First-principles data

| Compound | Space group | Case | Theory | Result |
|---|---|---|---|---|
| Al4CuCo | R-3m, no. 166 | - | MACE-MPA-0 (machine-learned potential) | lowest zone-centre optic mode frequency (negative when imaginary) 102.0 cm⁻¹ |
| CsGeP | P3m1, no. 156 | - | PET-OMat-S+D3(BJ) (machine-learned potential) | lowest zone-centre optic mode frequency (negative when imaginary) 67.85 cm⁻¹ |
| AlLa2Si | Amm2, no. 38 | - | HSE | lowest zone-centre optic mode frequency (negative when imaginary) 96.01 cm⁻¹ |
| SnSb2Te4 | R-3m, no. 166 | +2.4% (0001) biaxial strain | BEEF-vdW | lowest zone-centre optic mode frequency (negative when imaginary) -25.35 cm⁻¹ |
| Ba3PCl3 | Pm-3m | - | LDA | lowest zone-centre optic mode frequency (negative when imaginary) 40.53 cm⁻¹ |
| B3As2Bi | P3m1, no. 156 | - | GGA-PBEsol | lowest zone-centre optic mode frequency (negative when imaginary) 76.81 cm⁻¹; isotropic average of the lattice thermal conductivity tensor at 300 K 146.7 W/(m K); 300 K lattice thermal conductivity (LTC) transverse to the c axis 195.4 W/(m K); lattice thermal conductivity κL along c at 300 K 49.21 W/(m K); lattice thermal conductivity (κxx + κyy + κzz)/3 at 300 K with one isotope per element 150.8 W/(m K) |
| Cd6SSe2Te3 | P3m1, no. 156 | - | PET-OMAD-S (machine-learned potential) | lowest zone-centre optic mode frequency (negative when imaginary) 18.61 cm⁻¹; isotropic average of the lattice thermal conductivity tensor at 300 K 2.651 W/(m K); 300 K lattice thermal conductivity (LTC) transverse to the c axis 2.747 W/(m K); lattice thermal conductivity κL along c at 300 K 2.459 W/(m K); lattice thermal conductivity (κxx + κyy + κzz)/3 at 300 K with one isotope per element 2.688 W/(m K) |
| Hg4CdS3Se2 | I4mm | - | SevenNet-0 (machine-learned potential) | lowest zone-centre optic mode frequency (negative when imaginary) -73.47 cm⁻¹ |
| Ni2B (dinickel boride) | I4/mcm, no. 140 | +2% (001) biaxial strain | r²SCAN | lowest zone-centre optic mode frequency (negative when imaginary) 143.5 cm⁻¹ |
| TiAgCuFr2Se4 | C222, no. 21 | - | r2SCAN+D3(BJ)-ATM | lowest zone-centre optic mode frequency (negative when imaginary) 25.97 cm⁻¹; average high-frequency dielectric constant 5.385; static refractive index n(0) averaged over directions 2.321 |
| Ga2NbTi3N2 | P3m1, no. 156 | - | MACE-MPA-0 (machine-learned potential) | lowest zone-centre optic mode frequency (negative when imaginary) 85.31 cm⁻¹ |
| AlGaScN3 | P3m1, no. 156 | -0.5% uniaxial strain parallel to [1-100] | GGA-PBEsol | lowest zone-centre optic mode frequency (negative when imaginary) 132.3 cm⁻¹; isotropic average of the lattice thermal conductivity tensor at 300 K 10.71 W/(m K); 300 K lattice thermal conductivity (LTC) transverse to the c axis 12.09 W/(m K); lattice thermal conductivity κL along c at 300 K 7.957 W/(m K); lattice thermal conductivity (κxx + κyy + κzz)/3 at 300 K with one isotope per element 10.75 W/(m K) |